Calculated properties

am-InGaZnO₄, In atom (bonded to 5 O; 2.96 Å from the defect) at an O vacancy holding two H (charge +2; as one H on metal and a hydroxyl; the missing O was bonded to 1 In, 1 Ga and 1 Zn; nearest metals Zn at 1.9 Å, Ga at 2.0 Å, In at 2.5 Å, Ga at 2.7 Å and Ga at 3.1 Å) / HSE06 on r2SCAN geometries (remark: such values missed their lab check, which had only other elements; a learned potential made the glass) / ¹¹⁵In NQCC (C_Q): 183 MHz
O_i at an asymmetric Σ27 GB in bcc Mo ((1 -4 1)/(-11 -4 5), 35.4°), ML-potential energy ranking 1 of 87 (1 = lowest energy), solute loading 0.79 atoms per nm² / LAK + Landauer transport (remark: the same calculation in r2SCAN missed its lab check on pure metals' clean boundaries; the solute changed the boundary's structure) / solute-induced increase in specific grain boundary resistance: 0.024 fΩ m² / area-normalized resistance: 1.02 fΩ m² / 1 − T̄ for electrons incident from the (1 -4 1) grain (T̄ = mean transmission probability): 54.9 % / 1 − T̄ for electrons incident from the (-11 -4 5) grain (T̄ = mean transmission probability): 54.1 % / Landauer conductance per unit area: 0.5343 ×10¹⁵ S/m²
α-cristobalite SiO₂(101) slab with single (Q3) silanols at a coverage of 4.9 nm⁻², O atom (in C9H17HfN2O3; bonded to 2 O) of the adsorbed product of the step O-Hf(C5H5)(NMe2)2* + O3 → O-Hf(C5H5)(NMe2)(NMeCH2-OOOH)* (earlier: HfCp(NMe2)3 binds at O-H and loses NMe2 as HNMe2), surface concentration Γ = 0.61 nm⁻² / r2SCAN on r2SCAN+rVV10 geometries (remark: the product may have lower forms; less sure, as electrons probably drifted into a level that the hole pulls down) / final-state Bader charge of O, including the core-hole charge: 0.02 e / adsorbate Bader electron gain in the core-hole state (overstates charge transfer): 0.09
amorphous In-Ga-Zn oxide (In:Ga:Zn = 4:2:3), O atom (bonded to 1 In, 1 Ga and 1 Zn at 1.83 to 2.18 Å), defect-free, quenched sample 6 / HSE06 on r2SCAN geometries (remark: such values missed their lab check; a learned potential made the glass) / oxygen-17 quadrupolar coupling C_Q: 5.67 MHz
ferroelectric orthorhombic HfO₂, Siᵢ / HSE06 (remark: a lower state may be missing; the guest may have taken a host atom's site; this method missed its lab check) / lowest stable charge state: -4 e
unsupported (011) nanosheet comprising 3 cationic layers of orthorhombic Pca21-ZrO₂, without surface passivation, polar axis along [001], surfaces designated by the film's polarization as cut / one-shot HSE06 on r2SCAN+rVV10 orbitals and geometries (remark: not checked against measurements) / bulk energy difference ΔE, parent phase minus monoclinic (P21/c) phase: 62.4 meV per cation
TiN(111) with a complete O monolayer at the would-be N positions and 1/3 ML of H bound to O, C atom (in C2H7N, which has no bond to the surface; bonded to 3 H and N; one of 2 alike) of reacted Sn(NMe2)4 (split into C6H20N3Sn (with H2 from the slab, with no bond to the surface) and C2H7N (with H from the slab, with no bond to the surface)), surface concentration Γ = 1.08 nm⁻² / r2SCAN ΔSCF on r2SCAN+rVV10 geometries (remark: not checked against measurements; an idealized termination; other products may be lower; the hole is probably overscreened in this small cell) / Fermi-referenced carbon 1s binding energy plus the adsorbate-free surface's work function, minus the 1s binding energy of carbon bonded to 3 H and N in gaseous Sn(NMe2)4: -1.27 eV / final-state (screening) part of the C 1s shift (relative to C bonded to 3 H and N in gaseous Sn(NMe2)4, after adding the adsorbate-free surface's work function): -1.02 eV
Ru(0001) fully covered with fcc-site H, C atom (bonded to 3 H and C; one of 2 alike) of intact adsorbed 3-hexyne, surface concentration Γ = 0.99 nm⁻² / RPBE ΔSCF on r2SCAN+rVV10 geometries (remark: its lab check passed, but had no case like this; at best metastable, as a reacted form is lower; a bond of the surface opens) / C 1s core-electron binding energy (CEBE) from EF on a scale anchored to one measured line: 284.64 eV
the aqueous cleavage of the Ga-O bond of Ga(OH)2(H2O)-OZn(OH)(H2O)2 (a cluster model of an oxide of In, Ga, Zn or Sn, such as IGZO or ITO) by oxalic acid, 3 further explicit waters, etchant at 1 mol/L, a path on which the metal first binds the new group / ωB97M-V/SMD//B3LYP-D4 (remark: this method missed its lab check; rough, as its top isn't a saddle; the metal has fewer neighbors than in many solids, so may react far more easily than its film; the metal may hold too few waters; ωB97M-V's barriers on metals are below measured ones; forms with a further bridge, which can be much lower, were left out) / activation free energy at 25 °C (largest rise from the reactants or any earlier minimum): 44.0 kJ mol⁻¹ / log10 of the Eyring rate constant per bond (s⁻¹) at 25 °C and 1 M etchant: 5.1
H⁻ formation via the gas-phase ion-pair process CH + e → H⁻ + C⁺ + e / PBE0-D3(BJ)//ωB97X-D3(BJ) (remark: not checked against measurements) / thermochemical onset at 0 K: 14.34 eV
Cu₂O(100) model of the Cu native oxide, with 5.6 bridging OH sites per nm², H2 adsorbed on a full inhibitor layer of acetic acid (bound by AcOH + OH* → C2H3O2* + H2O; 5.6 per nm²), 1.43 nm² supercell / r2SCAN+rVV10 (remark: the reference surface relaxed to a lower form) / shift in the slab cell's dipole moment caused by adsorption (positive end towards vacuum counted as positive): -0.02 e Å / shift in the adsorption energy due to zero-point vibrations: 0.06 eV / entropy change on adsorption (harmonic approximation, 250 °C, 1 bar): -75 J/(mol K)
rutile phase of TiO₂, (101) film at +0.5% biaxial strain, space group P1, the ideal rutile cell's axes, single domain at 0 K and fixed strain / r2SCAN+rVV10 with PBEsol's Born charges and ε∞ (remark: this method missed its lab check; its symmetry isn't settled; r2SCAN+rVV10 missed a lab check of how strain shifts anatase's soft mode; undoped rutile TiO2 comes out much too soft) / induced polarization along the film normal at E = 1 MV/cm (softer bias polarity): 25.72 μC cm⁻² / energy-storage density W at 1 MV/cm normal to the film in the softer sense: 10.56 J/cm³